First-principles data

The Li-H pair (Li_Ga–H_i) in β-Ga2O3 (charge 0, spin 1/2, on the Ga site with 4 O at a mean 1.84 Å, about C1 symmetry, nucleus: Ga with 4 O at 1.82 to 1.89 Å, 1.89 Å from the atom with the most spin) was studied in HSE06 (remark: the isotropic part lacks core polarization), where its isotropic ⁶⁹Ga hyperfine coupling a equals -78.9 MHz and its axial ⁶⁹Ga hyperfine coupling b (A∥ = a + 2b) equals 1.33 MHz.